First-principles data

Crystal; Symmetry; Functional; Net moment [μB/atom]
CoZr6N4; Cmcm; r2SCAN meta-GGA; 0.00
RbPu(AsO4)2; P-1; r2SCAN meta-GGA; 0.00
beta-CeS2; -; r2SCAN meta-GGA; 0.33
Ca3EuI8; R-3m; r2SCAN+rVV10; 0.58
AgPuF6; R-3; r2SCAN meta-GGA; 0.38
CsPbPuI6; P312; r2SCAN+U; 0.56
SrCoSbO5; C2/c; r2SCAN+U; 0.00
YCr(BO3)2; R-3; r2SCAN+U; 0.30